First-principles data

TiO (Pm-3m, no. 221) was studied in r²SCAN, where its Fermi velocity (RMS average) equals 3.34 10⁵ m/s.
Heusler Ni2ZrAl was studied in r²SCAN, where its r2SCAN square-wire resistivity ρ (w = 8 nm, T = 300 K) equals 64.4 μΩ·cm.
ThNF (R-3m) (temperature: 300) was studied in Boltzmann equation in r²SCAN, where its directionally averaged lattice thermal conductivity κ_L at 300 K from the r2SCAN phonon BTE equals 8.44 W/m-K.
Within r²SCAN+rVV10, elpasolite Cs2NaLaCl6 (Fm-3m) (remark: without LO-TO splitting) is found to have a highest-frequency Γ mode without LO–TO splitting of 287 1/cm.
Ge2ICl3 (Cm, no. 8) (gap: HSE06, wavelength: 589, thickness: 500) was studied in an independent-particle absorption spectrum with spin-orbit coupling (r²SCAN, with HSE06's shift), where its computed SOC-included offset of the absorption edge above E_g equals 0.01 eV and its SOC-included refractive-index anisotropy Δn at 589 nm equals 0.349.
Within PBEsol, MoCrB (Fmmm) is found to have a ρ_calc of 8.23 g/cm³ and a total density of states (TDOS) at E_F of 0.93 per eV per atom.
matlockite-type SrBrF was studied in r²SCAN+rVV10, where its net spin moment equals 0.00 Bohr magnetons per atom.
Ca3SnS4 (Pm-3m, no. 221) was studied in HSE06, where its computed band gap equals 0.34 eV.
VMo2NiB3 (Cmcm, no. 63) was studied in r²SCAN+rVV10, where its maximum plasma frequency over all directions equals 2.58 eV and its plasma frequency anisotropy ω_p,max/ω_p,min equals 1.33.
Cs3Na2GeAs3 (P-62m) was studied in HSE06, where its computed direct band gap equals 1.68 eV.
Within r²SCAN+rVV10, Li5Cd2Bi5 (P4mm, no. 99) is found to have a computed band gap of 0.00 eV.
Ba2Mg3Cd (R-3m, no. 166) was studied in linear response in PBEsol, where its electron-phonon interaction constant λ equals 0.84.